1. NO$_{3}$⁻ binding to [Bi(H$_{2}$O)$_{8}$]³⁺ in water (giving [Bi(NO$_{3}$)(H$_{2}$O)$_{7}$]²⁺ + H$_{2}$O), ligand, in any protonation state: nitrate: ωB97M-V/SMD//B3LYP-D4 with 12 explicit outer waters (remark: this method missed its lab check; the method's mean absolute error on like measurements is 1.8 log units; a species often fell apart among outer waters) log10 of the binding constant at 25 °C 1.8, standard Gibbs energy of reaction at 25 °C -10.0 kJ/mol
2. reaction of [Zn(H$_{2}$O)$_{6}$]²⁺ with SO$_{4}$²⁻ in water to give [Zn(SO$_{4}$)(H$_{2}$O)$_{5}$] and H$_{2}$O, ligand, in any protonation state: sulfate: r2SCAN-D4/SMD//B3LYP-D4 with no outer waters (remark: the same calculation in ωB97M-V/SMD missed its lab check; the method's mean absolute error on like measurements is 8.8 log units) log10 of the binding constant at 25 °C 10.8
3. the aqueous equilibrium [Al(H2O)6]³⁺ + C2F3O2⁻ ⇌ [Al(C2F3O2)(H2O)5]²⁺ + H2O, ligand, in any protonation state: trifluoroacetate: ωB97M-V/SMD//B3LYP-D4 with no outer waters (remark: this method missed its lab check; the method's mean absolute error on like measurements is 8.1 log units) log10 of the binding constant at 25 °C 6.6, standard Gibbs energy of reaction at 25 °C -37.5 kJ/mol
4. the aqueous equilibrium [Ru(H2O)6]²⁺ + C3H2O4²⁻ ⇌ [Ru(C3H2O4)(H2O)4] + 2 H2O, ligand, in any protonation state: malonate: r2SCAN-D4/SMD//B3LYP-D4 with no outer waters (remark: the same calculation in ωB97M-V/SMD missed its lab check; the method's mean absolute error on like measurements is 8.8 log units) log10 of the binding constant at 25 °C 17.6
5. reaction of [Ni(H$_{2}$O)$_{6}$]²⁺ with C$_{2}$H$_{8}$N$_{2}$ in water to give [Ni(C$_{2}$H$_{8}$N$_{2}$)(H$_{2}$O)$_{4}$]²⁺ and 2 H$_{2}$O, ligand, in any protonation state: ethylenediamine: ωB97M-V/SMD//B3LYP-D4 with no outer waters (remark: this method missed its lab check; the method's mean absolute error on like measurements is 8.1 log units) log10 of the binding constant at 25 °C 13.7, standard Gibbs energy of reaction at 25 °C -78.4 kJ/mol
6. the aqueous equilibrium [Pb(NO3)(H2O)4]⁺ + NO3⁻ ⇌ [Pb(NO3)2(H2O)2] + 2 H2O, ligand, in any protonation state: nitrate: PBE0-D3(BJ)/SMD//B3LYP-D4 with no outer waters (remark: the same calculation in ωB97M-V/SMD missed its lab check; the method's mean absolute error on like measurements is 8.8 log units; a structure keeps a stray imaginary mode) log10 of the binding constant at 25 °C 3.9
7. aqueous equilibrium [Fe(H2O)6]²⁺ + C2H4O7P2⁴⁻ ⇌ [Fe(C2H4O7P2)(H2O)4]²⁻ + 2 H2O, ligand, in any protonation state: 1-hydroxyethane-1,1-diphosphonate: r2SCAN-D4/SMD//B3LYP-D4 with 12 explicit outer waters (remark: the same calculation in ωB97M-V/SMD missed its lab check; the method's mean absolute error on like measurements is 1.9 log units) log10 of the binding constant at 25 °C 16.0
8. reaction [Hg(H$_{2}$O)$_{6}$]²⁺ + NH$_{2}$OH ⇌ [Hg(NH$_{2}$OH)(H$_{2}$O)$_{5}$]²⁺ + H$_{2}$O in aqueous solution, ligand, in any protonation state: hydroxylamine: PBE0-D3(BJ)/SMD//B3LYP-D4 with no outer waters (remark: the same calculation in ωB97M-V/SMD missed its lab check; the method's mean absolute error on like measurements is 8.8 log units) log10 of the binding constant at 25 °C 7.2
9. the aqueous equilibrium [Ni(H2O)6]²⁺ + C3H6NO3⁻ ⇌ [Ni(C3H6NO3)(H2O)4]⁺ + 2 H2O, ligand, in any protonation state: L-serinate: ωB97M-V/SMD//B3LYP-D4 with no outer waters (remark: this method missed its lab check; the method's mean absolute error on like measurements is 8.1 log units) log10 of the binding constant at 25 °C 14.4, standard Gibbs energy of reaction at 25 °C -81.9 kJ/mol
10. Sc(HO$_{2}$)$_{2}$(H$_{2}$O)$_{4}$+ + HO$_{2}$- = Sc(HO$_{2}$)$_{3}$(H$_{2}$O)$_{3}$ + H$_{2}$O (aqueous), ligand, in any protonation state: peroxide: ωB97M-V/SMD//B3LYP-D4 with 12 explicit outer waters plus a DLPNO-CCSD(T) correction found without them (remark: the same calculation in ωB97M-V/SMD missed its lab check; the method's mean absolute error on like measurements is 2.3 log units) log10 of the binding constant at 25 °C 3.8
11. the aqueous equilibrium [Zn(C2H7NO)(H2O)4]²⁺ + C2H7NO ⇌ [Zn(C2H7NO)2(H2O)2]²⁺ + 2 H2O, ligand, in any protonation state: ethanolamine: PBE0-D3(BJ)/SMD//B3LYP-D4 with no outer waters (remark: the same calculation in ωB97M-V/SMD missed its lab check; the method's mean absolute error on like measurements is 8.8 log units) log10 of the binding constant at 25 °C 6.3
12. ligand substitution [Co(H$_{2}$O)$_{6}$]²⁺ + NCS⁻ ⇄ [Co(NCS)(H$_{2}$O)$_{5}$]⁺ + H$_{2}$O in aqueous medium, ligand, in any protonation state: thiocyanate: LC-ωPBE-D3(BJ)/SMD//B3LYP-D4 with no outer waters (remark: the same calculation in ωB97M-V/SMD missed its lab check; the method's mean absolute error on like measurements is 8.8 log units) log10 of the binding constant at 25 °C 6.4
13. aqueous complex-formation reaction Ag(H$_{2}$O)$_{5}$⁺ + C$_{2}$H$_{2}$N$_{3}$⁻ = Ag(C$_{2}$H$_{2}$N$_{3}$)(H$_{2}$O)⁰ + 4 H$_{2}$O, ligand, in any protonation state: 1,2,4-triazole: PBE0-D3(BJ)/SMD//B3LYP-D4 with no outer waters (remark: the same calculation in ωB97M-V/SMD missed its lab check; the method's mean absolute error on like measurements is 8.8 log units; a structure keeps a stray imaginary mode) log10 of the binding constant at 25 °C 13.3
14. aqueous equilibrium [Ce(H2O)9]⁴⁺ + C2O4²⁻ ⇌ [Ce(C2O4)(H2O)6]²⁺ + 3 H2O, ligand, in any protonation state: oxalate: LC-ωPBE-D3(BJ)/SMD//B3LYP-D4 with no outer waters (remark: the same calculation in ωB97M-V/SMD missed its lab check; the method's mean absolute error on like measurements is 8.8 log units) log10 of the binding constant at 25 °C 29.0
15. Cu(H$_{2}$O)$_{4}$+ + NO$_{2}$- = Cu(NO$_{2}$)(H$_{2}$O)$_{3}$ + H$_{2}$O (aqueous), ligand, in any protonation state: nitrite: ωB97M-V/SMD//B3LYP-D4 with 12 explicit outer waters plus a DLPNO-CCSD(T) correction found without them (remark: the same calculation in ωB97M-V/SMD missed its lab check; the method's mean absolute error on like measurements is 2.3 log units) log10 of the binding constant at 25 °C 4.8
16. complexation reaction [SnF$_{2}$(H$_{2}$O)] + F⁻ ⇌ [SnF$_{3}$]⁻ + H$_{2}$O in aqueous solution: DLPNO-CCSD(T)/CBS//B3LYP-D4 plus ωB97M-V/SMD solvation with no outer waters (remark: the same calculation in ωB97M-V/SMD missed its lab check; the method's mean absolute error on like measurements is 9.5 log units) log10 of the binding constant at 25 °C 17.8
17. the aqueous equilibrium [Al(H2O)6]³⁺ + C4H2O4²⁻ ⇌ [Al(C4H2O4)(H2O)4]⁺ + 2 H2O, ligand, in any protonation state: maleate: DLPNO-CCSD(T)/CBS//B3LYP-D4 plus ωB97M-V/SMD solvation with no outer waters (remark: the same calculation in ωB97M-V/SMD missed its lab check; the method's mean absolute error on like measurements is 9.5 log units) log10 of the binding constant at 25 °C 22.9
18. the aqueous equilibrium [Au(H2O)4]³⁺ + NH3 ⇌ [Au(NH3)(H2O)3]³⁺ + H2O: ωB97M-V/SMD//B3LYP-D4 with 12 explicit outer waters (remark: this method missed its lab check; the method's mean absolute error on like measurements is 1.8 log units) log10 of the binding constant at 25 °C 14.7, standard Gibbs energy of reaction at 25 °C -83.8 kJ/mol
19. reaction [Ru(H$_{2}$O)$_{6}$]³⁺ + C$_{4}$H$_{5}$NO$_{4}$²⁻ ⇌ [Ru(C$_{4}$H$_{5}$NO$_{4}$)(H$_{2}$O)$_{3}$]⁺ + 3 H$_{2}$O in aqueous solution, ligand, in any protonation state: iminodiacetate: LC-ωPBE-D3(BJ)/SMD//B3LYP-D4 with no outer waters (remark: the same calculation in ωB97M-V/SMD missed its lab check; the method's mean absolute error on like measurements is 8.8 log units) log10 of the binding constant at 25 °C 44.6
20. the aqueous equilibrium [Cu(C2H3O2)(H2O)] + C2H3O2⁻ ⇌ [Cu(C2H3O2)2]⁻ + H2O, ligand, in any protonation state: acetate: r2SCAN-D4/SMD//B3LYP-D4 with 12 explicit outer waters (remark: the same calculation in ωB97M-V/SMD missed its lab check; the method's mean absolute error on like measurements is 1.9 log units) log10 of the binding constant at 25 °C 0.2
21. H$_{2}$PO$_{2}$⁻ binding to [Al(H$_{2}$O)$_{6}$]³⁺ in water (giving [Al(H$_{2}$PO$_{2}$)(H$_{2}$O)$_{5}$]²⁺ + H$_{2}$O), ligand, in any protonation state: hypophosphite: r2SCAN-D4/SMD//B3LYP-D4 with 12 explicit outer waters (remark: the same calculation in ωB97M-V/SMD missed its lab check; the method's mean absolute error on like measurements is 1.9 log units) log10 of the binding constant at 25 °C 3.8
22. the aqueous equilibrium [Co(H2O)6]²⁺ + C6H5N3 ⇌ [Co(C6H5N3)(H2O)5]²⁺ + H2O, ligand, in any protonation state: benzotriazole: PBE0-D3(BJ)/SMD//B3LYP-D4 with 12 explicit outer waters (remark: the same calculation in ωB97M-V/SMD missed its lab check; the method's mean absolute error on like measurements is 2.2 log units) log10 of the binding constant at 25 °C 1.3
23. Cd(NO$_{3}$)(H$_{2}$O)$_{5}$+ + NO$_{3}$- = Cd(NO$_{3}$)$_{2}$(H$_{2}$O)$_{4}$ + H$_{2}$O (aqueous), ligand, in any protonation state: nitrate: PBE0-D3(BJ)/SMD//B3LYP-D4 with 12 explicit outer waters (remark: the same calculation in ωB97M-V/SMD missed its lab check; the method's mean absolute error on like measurements is 2.2 log units) log10 of the binding constant at 25 °C 1.7
24. formation of [AlF$_{2}$(H$_{2}$O)$_{4}$]⁺ from [AlF(H$_{2}$O)$_{5}$]²⁺ and F⁻ in water with loss of H$_{2}$O: ωB97M-V/C-PCM//B3LYP-D4 with no outer waters (remark: the same calculation in ωB97M-V/SMD missed its lab check) log10 of the binding constant at 25 °C 29.0